{"formula": "trigonal La2GeI2", "sg": "No. 164", "case": "ultrathin sheet, 1 ML", "xc": "r2SCAN+D3(BJ)", "mean nearest-neighbour distance [Å]": 3.174, "height difference Δz between the highest and lowest atoms [Å]": 7.487, "cell length a [Å]": 4.479}
{"formula": "trigonal BaIrGeO6", "sg": "No. 149", "case": "(11-20) surface plane, 7.7 Å thin film", "xc": "r²SCAN", "remark": "not the ground state", "mean nearest-neighbour distance [Å]": 1.900, "vertical distance between the film's topmost and bottommost nuclei [Å]": 7.753, "shortest nearest-neighbor distance [Å]": 1.706}
{"formula": "hexagonal Ta2Fe3Ga", "sg": "No. 194", "case": "(10-10) surface plane, 12.5 Å thin film", "xc": "r²SCAN", "mean nearest-neighbour distance [Å]": 2.508, "vertical distance between the film's topmost and bottommost nuclei [Å]": 11.45, "shortest nearest-neighbor distance [Å]": 2.233}
{"formula": "tetragonal Ti3MnPd4", "sg": "No. 123", "case": "(110) surface plane, 10.9 Å thin film", "xc": "GGA-PBEsol", "mean nearest-neighbour distance [Å]": 2.548, "vertical distance between the film's topmost and bottommost nuclei [Å]": 8.952, "shortest nearest-neighbor distance [Å]": 2.464}